GeSe2O6 (P21/c), +0.5% (100) biaxial strain
functional: MACE-MPA-0+D3(BJ) (machine-learned potential)
remark: doubtful: it relaxed to a cell whose proportions differ from the given one's by over 8%
volume per atom: 14.1 Å³/atom

vacancy-ordered double perovskite cesium zirconium bromide
functional: r²SCAN
remark: doubtful
direction-averaged hole mass m_h (harmonic mean): 1.389 m_e

NiMoO3 (R-3), -2% (0001) biaxial strain
functional: GGA-PBEsol
net magnetic moment μ: 0.21 μB/atom

ZrMo3CN (Imm2)
functional: SevenNet-0 (machine-learned potential)
formation energy from the elements: -0.52 eV per atom

ScZrNi2 (Fm-3m), keeping the ScZrRu2 lattice
functional: LDA
net magnetic moment μ: 0.00 μB/atom

Ga5P2As2Sb (R3m), +1% biaxial strain in the (10-10) plane
functional: GFN1-xTB (tight binding)
volume per atom: 24.6 Å³/atom

Co5Ni (P4/mmm)
functional: SevenNet-0 (machine-learned potential)
lowest ω_opt(Γ) (< 0 if imaginary): 87.40 cm⁻¹

Na2Rh (Fm-3m)
functional: r²SCAN+SOC
net magnetic moment μ: 0.33 μB/atom

K2Tl3InCl6 (C2)
functional: r²SCAN
remark: doubtful
CBM effective mass: 0.55 m_e

Ti2ZnGe3 (Amm2)
functional: r²SCAN
volume per atom: 15.7 Å³/atom

Nb3V2Cr (Cmmm)
functional: r²SCAN
average distance between Nb and its 8 nearest neighbours: 2.715 Å

La4Pb3GeO4 (I4mm), on the lattice of La4SnPb3O4
functional: MACE-MPA-0 (machine-learned potential)
remark: without LO-TO splitting
ω_max(Γ): 451 cm⁻¹